- Y3ScSi4O14 (space group P2), temperature: 300: DFT-r2SCAN κL along c at 300 K (r2SCAN-BTE) 6.90 W/m-K
- LaZnSi (space group P6̄m2): DFT-r2SCAN net magnetic moment μ 0.0 μB per atom
- V₂CP MAX phase (space group P6₃/mmc): DFT-PBEsol K0 246 GPa
- Li3BC2 (space group C2/m): vdW-DF-cx formation enthalpy -0.2 eV per atom
- germanium telluride (space group Cmc2₁): HSE06, on the structure from r2SCAN+D4 high-frequency dielectric constant (HSE06) 13.50 [measured: GeTe (R3m): electronic permittivity 36 (295 K)]
- K₆MgBr₂Cl₆ (space group Fm3̄m): DFT-r2SCAN formation enthalpy -2.1 eV per atom
- ZnSc₈Ti₉N₁₈ (space group C2/m): DFT-r2SCAN modulus of rigidity 185 GPa, modulus of elasticity 446 GPa
- Sr₂LaGe₃O₉ (space group P3̄m1): r2SCAN+rVV10, from the optical spectrum plasma frequency of the conduction electrons 3.70 eV
- K₂InAlSn₄ (space group Cc), temperature: 900, bands: hse06, carriers: electrons, doping: 19: perturbation theory (r2SCAN) optical dielectric constant (AMSET input) 18.4
- Sc₂ZrRu₃ (space group P4/mmm): DFT-r2SCAN formation enthalpy -0.7 eV per atom
- ZrTe₂S(103̄) surface (space group P2₁/m): r2SCAN+D4 surface energy γ 0.2 J/m^2
- CdZn3Te4 (space group P-43m): HSEsol net magnetic moment μ 0.0 μB per atom
- LiCa3Al6O12 (space group P63mc): DFT-r2SCAN volume 17 Å3/atom
- NbMo₂Al (space group Fm3̄m): DFT-r2SCAN crystallographic density Dx 8.14 g/cm^3, decomposition energy (negative if stable) 234 meV per atom, cohesive energy Ec 5.37 eV per atom, density of states at the Fermi level 0.84 per eV per atom
- ReAsS (space group Pmn21): r2SCAN+rVV10 crystallographic density Dx 9.98 g/cm^3, decomposition energy (negative if stable) 84 meV per atom, cohesive energy Ec 5.05 eV per atom, density of states at the Fermi level 0.03 per eV per atom
- MnCrNbO₆ (space group P312): DFT-r2SCAN net magnetic moment μ 0.0 μB per atom